Calculated properties

AgMgVO4 (space group Pnma), neutral V vacancy, V-rich | DFT (r2SCAN) (remark: ends as another defect, in which one Ag atom has left its own site and ends 0.9 Å from the empty one) | formation energy 11.6 eV